r2SCAN meta-GGA gives MgBe2ZnSe4 in P-42m a formation enthalpy of -0.99 eV per atom.
optB88-vdW gives MgNiO2 in Pmmm (remark: doubtful: it includes the strain energy of another functional's geometry) a formation enthalpy of -2.02 eV per atom.
r2SCAN+SOC predicts that BaZrAg in P4/nmm has a formation enthalpy of 0.13 eV per atom.
r2SCAN meta-GGA predicts that LaYGaSi in F-43m has a formation enthalpy of -0.55 eV per atom.